First-principles data

Al on Zr's site near the interface of amorphous ZrO2 on amorphous Al2O3, 4.7 Å into the amorphous ZrO2 from interface 1, at a site bonded to 6 O by HISS (remark: one site in one model; involves a charge at which the stack's own anions bond to each other; not converged with the cell's size; the same calculation in HSE06 missed its lab check) => E_t − E_v (+1/-1), a-ZrO2 1.60 eV